amorphous InGaZnO4, O atom (bonded to 2 In and 1 Zn; 2.74 Å from the defect) at an O vacancy (charge +2; the missing O was bonded to 2 Ga and 1 Zn; nearest metals Zn at 2.1 Å, Ga at 2.4 Å, Zn at 2.9 Å, Ga at 2.9 Å and In at 3.1 Å); HSE06 on r2SCAN geometries (remark: such values missed their lab check; a learned potential made the glass); ¹⁷O quadrupolar coupling constant C_Q: 5.87 MHz
amorphous In-Ga oxide (In:Ga = 3:1), O atom (bonded to 3 In and 1 Ga; 2.97 Å from the defect) at an O vacancy holding one H (charge -1; as H on metal; the missing O was bonded to 2 In and 2 Ga; nearest metals Ga at 1.8 Å, In at 2.3 Å, In at 2.6 Å, Ga at 3.4 Å and Ga at 3.5 Å); r2SCAN (remark: such values missed their lab check; a learned potential made the glass; the structure isn't a minimum in HSE06; it may ionize in a larger cell; metals trap two of the electrons, and in HSE06 such forms are almost never as stable as charge +1; includes a lasting rearrangement of the glass; the sign means little, as η is near 1); ¹⁷O quadrupolar coupling constant C_Q: -2.99 MHz; electric-field-gradient (EFG) asymmetry η: 0.99
indium zinc oxide (amorphous, 2 In per 1 Zn), O atom (bonded to 2 In and 1 Zn at 1.88 to 2.07 Å), defect-free, melt-quenched sample 4; r2SCAN (remark: such values missed their lab check; a learned potential made the glass); ¹⁷O quadrupolar coupling constant C_Q: 5.22 MHz; electric-field-gradient (EFG) asymmetry η: 0.13
indium gallium oxide (amorphous, 1 In per 5 Ga), O atom (bonded to 1 In and 2 Ga at 1.83 to 2.21 Å), defect-free, melt-quenched sample 4; HSE06 on r2SCAN geometries (remark: such values missed their lab check; a learned potential made the glass); ¹⁷O quadrupolar coupling constant C_Q: -4.51 MHz
a-InGaZnO (In:Ga:Zn = 2:1:3), O atom (bonded to 2 In and 1 Zn at 1.97 to 2.10 Å), defect-free, melt-quenched sample 3; r2SCAN (remark: such values missed their lab check; a learned potential made the glass); ¹⁷O quadrupolar coupling constant C_Q: 4.32 MHz; electric-field-gradient (EFG) asymmetry η: 0.57
a-InGaZnO (In:Ga:Zn = 5:1:3), O atom (bonded to 2 In and 1 Ga; 3.65 Å from the defect) at an O vacancy (charge +2; the missing O was bonded to 2 In and 1 Ga; nearest metals In at 1.4 Å, In at 2.5 Å, Zn at 2.9 Å, Ga at 3.0 Å and Zn at 3.3 Å); LAK on r2SCAN geometries (remark: such values missed their lab check; a learned potential made the glass; includes a lasting rearrangement of the glass); ¹⁷O quadrupolar coupling constant C_Q: -2.82 MHz
a-InGaZnO (In:Ga:Zn = 5:1:6), O atom (bonded to 2 In and 2 Zn at 2.02 to 2.30 Å), defect-free, melt-quenched sample 5; HSE06 on r2SCAN geometries (remark: such values missed their lab check; a learned potential made the glass); ¹⁷O quadrupolar coupling constant C_Q: -2.83 MHz
indium gallium oxide (amorphous, 1 In per 2 Ga), O atom (bonded to 1 In and 2 Ga; 3.63 Å from the defect) at an O vacancy holding two H (charge +2; as one H on metal and a hydroxyl; the missing O was bonded to 1 In and 2 Ga; nearest metals Ga at 1.9 Å, In at 2.2 Å, Ga at 2.5 Å, Ga at 2.8 Å and Ga at 3.6 Å); LAK on r2SCAN geometries (remark: such values missed their lab check; a learned potential made the glass); ¹⁷O quadrupolar coupling constant C_Q: 5.43 MHz
a-InGaZnO (In:Ga:Zn = 1:3:2), O atom (bonded to 1 In, 1 Ga and 1 Zn; 3.81 Å from the defect) at an O vacancy (charge 0; the missing O was bonded to 2 Ga and 1 Zn; nearest metals Ga at 1.5 Å, Ga at 1.5 Å, Zn at 2.0 Å, Ga at 2.9 Å and Zn at 3.5 Å); r2SCAN (remark: such values missed their lab check; a learned potential made the glass); ¹⁷O quadrupolar coupling constant C_Q: 4.88 MHz; electric-field-gradient (EFG) asymmetry η: 0.33
amorphous In-Ga-Zn oxide (In:Ga:Zn = 2:3:1), O atom (bonded to 1 In, 2 Ga and 1 Zn at 1.83 to 2.42 Å), defect-free, quenched sample 7; HSE06 on r2SCAN geometries (remark: such values missed their lab check; a learned potential made the glass); ¹⁷O quadrupolar coupling constant C_Q: 4.43 MHz
amorphous In-Ga-Zn oxide (In:Ga:Zn = 2:1:1), O atom (bonded to 2 In, 1 Ga and 1 Zn; 3.38 Å from the defect) at interstitial H (charge -1; as H on metal; nearest metals Ga at 1.6 Å, In at 2.6 Å, Ga at 2.7 Å, Zn at 2.7 Å and Ga at 2.8 Å); HSE06 on r2SCAN geometries (remark: such values missed their lab check; a learned potential made the glass; usually not the lowest form at this charge; the sign means little, as η is near 1); ¹⁷O quadrupolar coupling constant C_Q: 2.87 MHz
gallium zinc oxide (amorphous, 1 Ga per 2 Zn), O atom (bonded to 5 Zn; to 4 Zn without the defect; 3.59 Å from the defect) at an O vacancy holding two H (charge +2; as one H on metal and a hydroxyl; the missing O was bonded to 1 Ga and 3 Zn; nearest metals Ga at 1.7 Å, Zn at 2.1 Å, Zn at 2.3 Å, Zn at 2.9 Å and Ga at 3.4 Å); r2SCAN (remark: such values missed their lab check; a learned potential made the glass); ¹⁷O quadrupolar coupling constant C_Q: 2.11 MHz; electric-field-gradient (EFG) asymmetry η: 0.57
amorphous In-Zn oxide (In:Zn = 1:3), O atom (bonded to 1 In and 3 Zn; 3.32 Å from the defect) at an O vacancy (charge +2; the missing O was bonded to 4 Zn; nearest metals Zn at 1.8 Å, Zn at 1.9 Å, Zn at 2.0 Å, Zn at 2.1 Å and Zn at 3.0 Å); LAK on r2SCAN geometries (remark: such values missed their lab check; a learned potential made the glass); ¹⁷O quadrupolar coupling constant C_Q: -3.28 MHz
a-InGaZnO (In:Ga:Zn = 3:1:1), O atom (bonded to 2 In and 2 Zn; to 2 In and 1 Zn without the defect; 2.44 Å from the defect) at an O vacancy holding one H (charge +1; as H on metal; the missing O was bonded to 2 In and 2 Zn; nearest metals Zn at 1.5 Å, In at 2.2 Å, In at 2.3 Å, Zn at 2.3 Å and Zn at 3.4 Å); HSE06 on r2SCAN geometries (remark: such values missed their lab check; a learned potential made the glass); ¹⁷O quadrupolar coupling constant C_Q: 3.20 MHz
amorphous In-Zn oxide (In:Zn = 5:1), O atom (bonded to 3 In and 1 Zn; 3.85 Å from the defect) at an O vacancy (charge +2; the missing O was bonded to 2 In and 1 Zn; nearest metals Zn at 2.3 Å, In at 2.3 Å, In at 2.5 Å, Zn at 3.0 Å and Zn at 3.1 Å); HSE06 on r2SCAN geometries (remark: such values missed their lab check; a learned potential made the glass); ¹⁷O quadrupolar coupling constant C_Q: 2.28 MHz
a-InGaZnO (In:Ga:Zn = 3:2:1), O atom (bonded to 2 In and 1 Ga at 1.80 to 2.19 Å), defect-free, melt-quenched sample 8; r2SCAN (remark: such values missed their lab check; a learned potential made the glass); ¹⁷O quadrupolar coupling constant C_Q: 4.80 MHz; electric-field-gradient (EFG) asymmetry η: 0.49
amorphous In-Zn oxide (In:Zn = 1:2), O atom (bonded to 2 In and 2 Zn at 2.00 to 2.17 Å), defect-free, quenched sample 4; HSE06 on r2SCAN geometries (remark: such values missed their lab check; a learned potential made the glass); ¹⁷O quadrupolar coupling constant C_Q: -4.15 MHz
a-InGaZnO (In:Ga:Zn = 1:4:1), O atom (bonded to 1 In and 2 Ga; 2.87 Å from the defect) at an O vacancy holding two H (charge 0; as two H on metals; the missing O was bonded to 3 Ga; nearest metals Ga at 2.1 Å, Ga at 2.3 Å, Ga at 2.9 Å, Zn at 3.0 Å and Ga at 3.2 Å); r2SCAN (remark: such values missed their lab check; a learned potential made the glass; includes a lasting rearrangement of the glass; the sign means little, as η is near 1); ¹⁷O quadrupolar coupling constant C_Q: -5.69 MHz; electric-field-gradient (EFG) asymmetry η: 0.92
indium gallium oxide (amorphous, 1 In per 1 Ga), O atom (bonded to 3 Ga; 3.01 Å from the defect) at an O vacancy (charge +2; the missing O was bonded to 1 In and 2 Ga; nearest metals Ga at 1.9 Å, Ga at 2.1 Å, In at 2.4 Å, In at 3.4 Å and In at 3.6 Å); LAK on r2SCAN geometries (remark: such values missed their lab check; a learned potential made the glass); ¹⁷O quadrupolar coupling constant C_Q: 5.87 MHz
gallium zinc oxide (amorphous, 2 Ga per 1 Zn), O atom (bonded to 3 Ga; 3.95 Å from the defect) at interstitial H (charge +1; as a hydroxyl; nearest metals Zn at 2.3 Å, Ga at 2.4 Å, Zn at 2.5 Å, Ga at 2.7 Å and Ga at 3.2 Å); HSE06 on r2SCAN geometries (remark: such values missed their lab check; a learned potential made the glass; includes a lasting rearrangement of the glass); ¹⁷O quadrupolar coupling constant C_Q: 6.69 MHz
gallium zinc oxide (amorphous, 1 Ga per 1 Zn), O atom (bonded to 2 Ga and 2 Zn at 1.92 to 2.14 Å) (the lower in coupling of 2 such), defect-free, melt-quenched sample 4; r2SCAN (remark: such values missed their lab check; a learned potential made the glass); ¹⁷O quadrupolar coupling constant C_Q: 1.63 MHz; electric-field-gradient (EFG) asymmetry η: 0.72
a-InGaZnO (In:Ga:Zn = 1:3:6), O atom (bonded to 1 In, 1 Ga and 1 Zn at 1.82 to 2.12 Å) (the lower in coupling of 2 such), defect-free, melt-quenched sample 8; r2SCAN (remark: such values missed their lab check; a learned potential made the glass); ¹⁷O quadrupolar coupling constant C_Q: -4.40 MHz; electric-field-gradient (EFG) asymmetry η: 0.44
indium zinc oxide (amorphous, 1 In per 5 Zn), O atom (bonded to 1 In and 3 Zn; 2.22 Å from the defect) at an O vacancy (charge 0; the missing O was bonded to 4 Zn; nearest metals Zn at 1.6 Å, Zn at 1.7 Å, Zn at 1.8 Å, Zn at 2.0 Å and Zn at 3.4 Å); LAK on r2SCAN geometries (remark: such values missed their lab check; a learned potential made the glass); ¹⁷O quadrupolar coupling constant C_Q: 1.69 MHz
indium gallium oxide (amorphous, 2 In per 1 Ga), O atom (bonded to 3 In and 1 Ga; to 2 In and 1 Ga without the defect; 3.01 Å from the defect) at interstitial H (charge +1; as a hydroxyl; nearest metals Ga at 2.5 Å, In at 2.7 Å, In at 2.8 Å, Ga at 3.1 Å and In at 3.1 Å); HSE06 on r2SCAN geometries (remark: such values missed their lab check; a learned potential made the glass; includes a lasting rearrangement of the glass); ¹⁷O quadrupolar coupling constant C_Q: 2.76 MHz
amorphous Ga-Zn oxide (Ga:Zn = 5:1), O atom (bonded to 3 Ga; 2.89 Å from the defect) at an O vacancy (charge +2; the missing O was bonded to 2 Ga and 1 Zn; nearest metals Ga at 2.0 Å, Ga at 2.1 Å, Zn at 2.5 Å, Ga at 3.6 Å and Zn at 3.7 Å); LAK on r2SCAN geometries (remark: such values missed their lab check; a learned potential made the glass); ¹⁷O quadrupolar coupling constant C_Q: 5.33 MHz
amorphous In-Ga-Zn oxide (In:Ga:Zn = 2:1:2), O atom (bonded to 2 In and 2 Zn at 2.03 to 2.22 Å), defect-free, quenched sample 5; r2SCAN (remark: such values missed their lab check; a learned potential made the glass; the sign means little, as η is near 1); ¹⁷O quadrupolar coupling constant C_Q: 2.49 MHz; electric-field-gradient (EFG) asymmetry η: 0.98
amorphous In$_{2}$O$_{3}$, O atom (bonded to 4 In; 3.13 Å from the defect) (the lower in coupling of 2 such) at interstitial H (charge -1; as a hydroxyl; nearest metals In at 2.5 Å, In at 2.6 Å, In at 2.7 Å, In at 2.9 Å and In at 3.0 Å); LAK on r2SCAN geometries (remark: such values missed their lab check; a learned potential made the glass; it may ionize in a larger cell; metals trap two of the electrons, and in HSE06 such forms are almost never as stable as charge +1); ¹⁷O quadrupolar coupling constant C_Q: -2.63 MHz
gallium zinc oxide (amorphous, 1 Ga per 5 Zn), O atom (bonded to 4 Zn at 1.93 to 1.98 Å), defect-free, melt-quenched sample 4; HSE06 on r2SCAN geometries (remark: such values missed their lab check; a learned potential made the glass); ¹⁷O quadrupolar coupling constant C_Q: 1.59 MHz
a-InGaZnO (In:Ga:Zn = 4:1:1), O atom (bonded to 2 In and 1 Zn; 3.12 Å from the defect) at interstitial H (charge +1; as a hydroxyl; nearest metals Ga at 2.6 Å, In at 2.6 Å, In at 2.8 Å, In at 3.0 Å and In at 3.3 Å); LAK on r2SCAN geometries (remark: such values missed their lab check; a learned potential made the glass; the structure isn't a minimum in HSE06; includes a lasting rearrangement of the glass); ¹⁷O quadrupolar coupling constant C_Q: 3.98 MHz
amorphous Ga$_{2}$O$_{3}$, O atom (bonded to 3 Ga; 3.58 Å from the defect) at an O vacancy (charge +2; the missing O was bonded to 3 Ga; nearest metals Ga at 2.4 Å, Ga at 2.7 Å, Ga at 2.8 Å, Ga at 3.0 Å and Ga at 3.0 Å); r2SCAN (remark: such values missed their lab check; a learned potential made the glass); ¹⁷O quadrupolar coupling constant C_Q: 5.43 MHz; electric-field-gradient (EFG) asymmetry η: 0.56